Simulation summary

## ScAlN2 in P-6m2
DFT-PBEsol results
hole effective mass m_h* harmonically averaged over directions: 0.383 mₑ

## NiFe5Pt2 in Cmmm
MACE-MPA-0 (machine-learned potential) results
lowest optical-branch frequency at the BZ center (negative for an imaginary mode): 79.18 1/cm

## YScInN3 in I4mm
DFT-PBEsol results
theoretical band gap: 0.57 eV

## TiSiO4 in Cmmm, -2.25% biaxial strain in the (010) plane, other dimensions held
PBE+U results
theoretical smallest valence-to-conduction band gap at the same k-point: 1.454 eV

## CdCu4S5 in R3m
PET-MAD-S 1.6 (machine-learned potential) results
isotropic shear modulus μ (Hill approximation): 18.80 GPa
polycrystalline Young's modulus (Hill): 52.38 GPa
second-order elastic constant C11: 105.0 GPa
second-order elastic constant C12: 67.54 GPa
second-order elastic constant C13: 64.16 GPa
second-order elastic constant C33: 134.6 GPa

## HfSnO4 in P2_12_12
DFT-PBE results
formation energy per atom: -2.58 eV atom⁻¹

## Ti3SnS8 in P-4m2, at 20 GPa
DFT-HSE06 results
remark: doubtful: the step to a band edge, which was taken from another method's bands, may not hold here
theoretical smallest valence-to-conduction band gap at the same k-point: 0.653 eV

## Si5C3 in Cm, +0.75% shear strain between [001] and [010]
DFT-PBEsol results
electronic density of states near the Fermi level (within about 0.2 eV): 0.109 states/eV per atom
E(ε) − E(0): 0.254 meV per atom
shear stress τ: 0.856 GPa

## Cd4ZnHgTe6 in Pm, +2.25% uniaxial strain along [010]
DFT-r2SCAN results
longest Te bond length in the first coordination shell: 2.867 Å
strain averaged over the two transverse directions: -0.744 %

## fcc Cu
DFT-PBEsol results
remark: doubtful
incompressibility: 175 GPa
lab value: bulk modulus = 140 GPa (fcc)

## Al2PSb in R3m, +2% biaxial strain in the (0001) plane, other dimensions held
DFT-PBEsol results
lowest optical-branch frequency at the BZ center (negative for an imaginary mode): 72.89 1/cm

## BaCaTi2O6 in Imm2
rigid-ion Morse (force field) results
remark: doubtful
lowest optical-branch frequency at the BZ center (negative for an imaginary mode): 45.98 1/cm

## In3Cu5O4 in Cm
DFT-PBEsol results
remark: doubtful
electronic density of states near the Fermi level (within about 0.4 eV): 0.204 states/eV per atom

## RuPd2Co3Si3 in Amm2
DFT-PBEsol results
electronic density of states near the Fermi level (within about 0.2 eV): 0.878 states/eV per atom
degree of spin polarisation around E_F: -30.19 %
largest atomic spin magnetic moment: 0.789 μB

## InPS4 in I-4, +1.5% biaxial strain in the (100) plane, other dimensions held
DFT-r2SCAN results
lowest optical-branch frequency at the BZ center (negative for an imaginary mode): 80.00 1/cm
average ε_∞: 4.993
directionally averaged long-wavelength refractive index: 2.234
lab value: unstrained InPS4 (I-4): refractive index = 2.3784 (at 577 nm, in the basal plane)

## BiSbSe3 in R3m
PBE+D3(BJ) results
formation energy per atom: -0.33 eV atom⁻¹

## fcc Pd
DFT-r2SCAN results
electronic density of states near the Fermi level (within about 0.2 eV): 2.069 states/eV per atom
mean magnitude of the group velocity on the Fermi surface: 2.900 10⁵ m/s

## AuGaO3 in C2/c
DFT-PBEsol results
volume per atom: 12.0 Å3/atom

## Ni2AgGe in Fm-3m
MACE-MPA-0 (machine-learned potential) results
remark: without LO-TO splitting
highest optical phonon frequency at Γ: 191 1/cm

## ScNbH2 in Pmmm, +3.6% biaxial strain in the (100) plane
DFT-PBE results
lowest optical-branch frequency at the BZ center (negative for an imaginary mode): 142.3 1/cm

## Hf2BO in R-3m
DFT-PBE results
formation energy per atom: -1.60 eV atom⁻¹

## ScZnAlC2 in P-4m2, at 12 GPa
MACE-MPA-0 (machine-learned potential) results
remark: without LO-TO splitting
highest optical phonon frequency at Γ: 610 1/cm

## Hf4AlN3 in P63/mmc
DFT-PBE results
formation energy per atom: -1.44 eV atom⁻¹

## Ni3Sn2Bi2 in Cm, -3% biaxial strain in the (010) plane
DFT-PBEsol results
remark: doubtful: the k-mesh, or the interpolation on it, may be too coarse
electronic density of states near the Fermi level (within about 0.2 eV): 0.425 states/eV per atom